With r2SCAN+SOC, we obtain for electrons in Zr3SiO8 [I-42m] a Seebeck coefficient (1e+18 cm⁻³ doping, 300 K) of -674 uV/K, a Seebeck coefficient (1e+19 cm⁻³ doping, 300 K) of -477 uV/K, a Seebeck coefficient (1e+20 cm⁻³ doping, 300 K) of -287 uV/K and a Seebeck coefficient (1e+21 cm⁻³ doping, 300 K) of -139 uV/K.

With r2SCAN+SOC, we obtain for holes in gamma′-GaSe [R-3m] a Seebeck coefficient (1e+18 cm⁻³ doping, 300 K) of 426 uV/K, a Seebeck coefficient (1e+19 cm⁻³ doping, 300 K) of 234 uV/K, a Seebeck coefficient (1e+20 cm⁻³ doping, 300 K) of 82 uV/K and a Seebeck coefficient (1e+21 cm⁻³ doping, 300 K) of 20 uV/K.